| compound | symmetry | case | functional | remark | CBM effective mass [m0] |
|---|---|---|---|---|---|
| orthorhombic ordered AlP₀.₂₅As₀.₇₅ | Pmm2 | +2.25% (001) biaxial strain, out-of-plane dimension fixed | DFT (r2SCAN) | doubtful | 0.34 |